First-principles data

Calculations on Fe7Pt24 (Pm-3m) with r2SCAN meta-GGA yield a volume per atom of 15.0 Å³/atom.
With r2SCAN meta-GGA, we obtain for YCoAl2 (Cmcm) (elements: metals) a minimum site-exchange energy of two unlike atoms of 1.11 eV.
With r2SCAN meta-GGA, we obtain for MgTaN2 (I41/amd) a modulus of rigidity of 192 GPa and an elastic modulus of 464 GPa.
Calculations on Sr2CaO3 (Fddd) with r2SCAN meta-GGA yield a K0 of 99 GPa.